Compound; measured; Method; Longitudinal acoustic velocity (polycrystalline average) [km/s]; Isotropic aggregate V_S [km/s]; Debye temperature Θ_D from the average sound velocity [K]
cubic ScN; Debye temperature 721 K; PBEsol; 9.997; 6.191; 910.5